Simulation summary

- Pd2Si (P63/mmc), at 6 GPa: DFT (r2SCAN) density of states N(E) averaged over approximately EF ± 0.2 eV 0.412 states/eV per atom
- B3As2Sb (Imm2), Imm2 order: GLLB-SC calculated E_gap 1.25 eV
- orthorhombic SiSn (Pmma), -1.6% biaxial strain in the (001) plane: PET-MAD-S 1.6 (machine-learned potential) (remark: without LO-TO splitting) highest optical phonon frequency at Γ 446 1/cm
- stannous sulfate, atomically thin sheet, -0.5% biaxial strain in its plane: DFT (PBE) EA 3.59 eV
- hexagonal La3In (P63/mmc), -1.2% biaxial strain in the (10-10) plane: DFT (PBEsol) calculated E_gap 0.00 eV [observed: unstrained La3In (Pm-3m): band gap = 0 eV (a metal, no gap)]
- BaZrO2 (R3m), -1% uniaxial strain along [0001]: DFT (PBEsol) calculated E_gap 0.00 eV
- bixbyite indium sesquioxide (Ia-3): DFT (r2SCAN) lattice parameter a 10.18 angstrom, ρ 6.995 g/cm3, mean nearest-neighbor separation 2.144 angstrom, minimum first-shell coordination distance d_min of In 2.139 angstrom, maximum distance from In to its first-shell neighbors 2.233 angstrom [observed: a = 10.117 Å (cubic bixbyite, single crystal, flux-grown), density = 7.179 g/cm³ (D5_3)]
- Sn3CdO4, atomically thin sheet: HSE06@PBE calculated Eg^dir 2.382 eV